Computed values

| Crystal | Space group | System | Method | Remark | Result |
|---|---|---|---|---|---|
| TiMn2SiC2 | P63/mmc | - | DFT-r2SCAN | - | density 5.55 g/cm³; energy above competing phases 117 meV/atom; cohesive energy 5.56 eV/atom; states at Fermi level 0.33 per eV per atom |
| CaSc$_{2}$Si$_{2}$ | Cmce | - | DFT-PBEsol | - | energy of formation -0.7 eV/atom |
| Cu$_{5}$MnO$_{4}$ | P$\bar{1}$ | - | r2SCAN+U | - | energy of formation -0.9 eV/atom |
| bismuth orthoborate | R3m | - | r2SCAN+rVV10 | - | theoretical band gap 3.4 eV |
| V3ZnN | R-3m | - | DFT-r2SCAN | - | net moment 0.0 μB/atom |
| Pd$_{2}$Hg$_{3}$ | P4/nmm | - | r2SCAN+rVV10 | - | net moment 0.0 μB/atom |
| ThMn$_{2}$GaSi | I4mm | - | DFT-r2SCAN | - | volume 18 Å³/atom |
| ThTcCo | Imma | double counting: fixed, kelvin: 600 | PBEsol+DMFT at 600 K with a fixed double counting, paramagnetic | - | paramagnet's gap by DMFT 0.0 eV; mass enhancement by DMFT 1.60; electronic heat capacity coefficient γ by DMFT, per formula unit 15.8 mJ/(mol K²); paramagnet's largest lasting local moment along one axis by DMFT 0.50 μB; largest instantaneous local moment along one axis by DMFT 1.74 μB |
| Ga$_{4}$O$_{5}$ | Cm | - | DFT-r2SCAN | - | volume 11 Å³/atom |
| Cs$_{2}$SrCdI$_{6}$ | P2$_{1}$/c | - | r2SCAN+rVV10 | - | bulk modulus 18 GPa |
| RbLiCl$_{2}$ | P3$_{1}$21 | metal: Li, start: crystal | DFT-r2SCAN | the crystal is unstable | oxidation limit against Li 3.90 V; width of the voltage window against Li 3.90 V |
| Cs$_{2}$AuI | Fm$\bar{3}$m | - | r2SCANh | - | theoretical least direct gap 3.91 eV; theoretical band gap with spin-orbit coupling 3.69 eV; density 5.47 g/cm³; energy above competing phases 19 meV/atom |
| YCF$_{7}$ | P2$_{1}$ | - | r2SCAN+rVV10 | - | energy of formation -3.1 eV/atom |
| Co3B2 | P4/mbm | - | DFT-r2SCAN | - | bulk modulus 273 GPa |
| CaBiFeO$_{4}$ | P2$_{1}$2$_{1}$2$_{1}$ | - | r2SCAN+U | - | density 6.55 g/cm³; energy above competing phases 45 meV/atom |
| ZrNb$_{2}$Fe$_{4}$Co | R3m | - | DFT-r2SCAN | - | volume 14 Å³/atom |